DFT results

An inhibitor layer of hexanethiol (bound by HexSH → C6H13S* + ½ H2) on clean Ru(0001) surface (1.57 nm² cell, 0.6 molecules per nm²) was studied in r2SCAN+rVV10, where its mean d_S-Ru at the adsorbate-surface interface equals 2.30 angstrom, its Bader charge of the largest adsorbed moiety of a molecule, averaged over the molecules equals -0.28 e and its Δμ_z of the cell relative to the uninhibited surface, with z along the outward normal and positive meaning positive end outward equals 0.76 e Å.
Within LDA on r2SCAN+rVV10 geometries, a free-standing (110) film of 8 cation layers cut from polar orthorhombic (Pca21) ZrO2 (polar axis c, with 1 NH3 taken up on each face per 37 Å² cell) (remark: not checked against measurements; sensitive to the arrangement of H) is found to have a magnitude of the vacuum potential step across the slab of 0.00 eV.
An O atom (bonded to 3 Ga; 3.28 Å from the defect) at interstitial H (charge -1; as a hydroxyl; nearest metals Ga at 2.5 Å, In at 2.5 Å, Ga at 2.5 Å, Ga at 2.8 Å and In at 2.9 Å) in amorphous In-Ga oxide (In:Ga = 1:5) was studied in LAK on r2SCAN geometries (remark: such values missed their lab check; a learned potential made the glass; metals trap two of the electrons, and in HSE06 such forms are almost never as stable as charge +1), where its ¹⁷O quadrupolar coupling constant C_Q equals 4.60 MHz.
Within optB88-vdW//rev-vdW-DF2, the reaction Hhfac* → hfac* + H* on Rh(211) (Hhfac: hexafluoroacetylacetone (enol), hfac: hexafluoroacetylacetonate) (remark: the same calculation in rev-vdW-DF2 missed its lab check) is found to have a forward activation barrier from the adsorbed reactant of 0.91 eV and a saddle-point energy with respect to the gaseous reactant of -1.33 eV.
The reaction SiCl2(g) + Cl* → SiCl3* (insertion in a surface bond) at a surface Si atom on Cl-covered Si(111) (1.15 nm² cell) was studied in rev-vdW-DF2//r2SCAN+rVV10 (remark: not checked against measurements), where its adsorption energy before reaction, E(adsorbed) − E(separated) equals -0.26 eV and its E(product) − E(separated reactants) equals -0.62 eV.
OH at bare θ-TaN(0001) with Ta termination (coverage 1.12 per nm², intact) was studied in vdW-DF2 (remark: the surface is metastable, as it has a lower form; at best metastable, as a reacted form is lower in r2SCAN+rVV10), where its shortest O(adsorbate)-Ta(surface) bond length equals 2.23 angstrom.
Within GGA-PBEsol, N on O's site in a stack of monoclinic HfO2(010) between Mo(110) electrodes (1.4 Å from the electrode's outer plane at interface 1, at a site bonded to 2 Hf + 2 Mo, 9.4×10¹³ per cm²) (remark: one site in one model; only its sign was checked against measurements) is found to have an electron injection barrier shift (positive = EWF increase) of 0.07 eV.
Within r²SCAN, an O atom (neighbours Ga at 1.89 Å (which has 4 O), In at 2.25 Å (5 O), In at 2.29 Å (5 O), In at 2.36 Å (5 O); 2.66 Å from the defect) at an O vacancy (charge +2; the missing O was bonded to 1 In, 1 Ga and 1 Zn; nearest metals In at 2.2 Å, Zn at 2.7 Å, Ga at 2.8 Å, Zn at 3.0 Å and Zn at 3.2 Å) in a-InGaZnO4 at a low density of 5.24 g/cm³ (remark: not checked against measurements; a learned potential made the glass; without the cell's charged background, about 0.2 eV higher per unit of positive charge; with the core hole its sign may differ) is found to have an O 1s XPS binding energy shift (initial-state approximation) referenced to the mean of all O sites in the defect-free film of 0.59 eV and an initial-state O 1s core-level binding energy shift relative to the same atom in the defect-free structure of 0.58 eV.
the reaction RuOCl4(g) + e⁻ → RuCl4⁺(g) + O(g) + 2e⁻ was studied in PBE0-D3(BJ)//ωB97X-D3(BJ) (remark: not checked against measurements), where its reaction threshold energy from thermochemistry at 0 K equals 12.58 eV.
Within r2SCAN with HSE06 band edges, Cr on Hf's site in HfO2 (space group P42/nmc) (remark: this method missed its lab check on levels) is found to have a zero-phonon energy for electron capture at a centre of charge 0 of 3.88 eV, a relaxation energy E_rel (electron capture, initial charge 0) of 1.97 eV, an average phonon energy for electron capture in charge state 0 of 55 meV, a lower limit on the Huang–Rhys factor for electron capture by a center of charge 0 of 35.6, a classical barrier for electron capture by multiphonon emission at a center of charge 0 of 0.46 eV and a photoluminescence linewidth at room temperature for recombination of a conduction-band electron with the defect in charge state 0 of 0.88 eV.
Within HSE, C on O's site next to Ga on Si's site in alpha-quartz SiO2 (space group P3221) (charge 0, spin 1/2, about C1 symmetry, nucleus: O with 1 C at 1.38 Å and 1 Si at 1.64 Å, 1.38 Å from the atom with the most spin) is found to have a site-projected net spin of p character (PAW sphere) of 0.091 electrons.
Within GGA-PBEsol, a 4-atom Pd cluster on monolayer WSe2 (unreacted with the surface) (remark: the same calculation in r2SCAN+rVV10 missed its lab check) is found to have an energy of the heaped or upright form less the flat-lying form of 0.10 eV.